[r2SCAN0] Ca3MgO4 [Cmmm]: volume = 12.6 Å³ per atom
[DFT (r2SCAN)] Sc4Co3Ru [P4/mmm]: largest atomic magnetic moment = 1.25 μB, magnetisation μ0M = 0.00 T, magnitude of the spin polarization at the Fermi level = 0.00 %
[r2SCAN+U, with HSE06's ε∞] CuMo2O7 [P2/c]: frequency of the highest optical mode at the Γ point (LO–TO splitting included) = 1007 cm⁻¹, maximum refractive index n over all polarization directions = 1.95
[hybrid DFT (HSE06)] Ag2BeSiS4 [Pc], carriers: electrons: effective mass m* of electrons along the axis of smallest mass from the HSE06 hybrid functional = 0.25 m_0, largest principal electron effective mass (HSE06) = 0.33 m_0, assured electron density-of-states effective mass (HSE06) = 0.27 m_0, Nv*K* (electrons, HSE06) = 1, assured electron complexity factor (HSE06) = 1, minimum same-k energy spacing from the lowest conduction band to the next near the conduction band minimum in HSE06 = 0.62 eV
[DFT (r2SCAN)] Ta3W2Os [Cmmm]: volume = 16.5 Å³ per atom
[DFT (r2SCAN)] Rh2O3(II)-type Al2O3, (201)-oriented surface: E_surf = 1.70 J m⁻² [experimental value: Al2O3 (phase not stated): mean surface energy = 0.905 J/m² (face)]
[Boltzmann equation in r2SCAN] 3R-CuAlO2: r2SCAN BTE coherent share of κ_lat at 300 K = 0.25 %, 300 K lattice thermal conductivity (LTC) in the lowest-κ direction from r2SCAN Boltzmann transport calculations = 56.08 W/mK, ⟨Γ/ω⟩ (phonon BTE, r2SCAN, 300 K) = 1.95 %
[hybrid DFT (HSE06)] Na2MgSnS4 [I-4]: computed electronic band gap = 3.49 eV
[Boltzmann equation in r2SCAN] CeOs4B4 [P42/n]: r2SCAN BTE coherent share of κ_lat at 300 K = 0.93 %, average frequency-normalised phonon broadening at 300 K at the r2SCAN level = 0.7 %
[DFT (r2SCAN)] SrCaYRuO6 [P21], (11-1)-oriented surface: E_surf = 1.23 J m⁻²
[r2SCAN+rVV10] MgGe2Sb2 [Cmcm]: bulk modulus B0 = 41 GPa
[hybrid DFT (HSE06)] ordered ZnSe0.75S0.25 [R3m]: computed lowest direct bandgap = 2.48 eV, computed Eg^SOC = 2.34 eV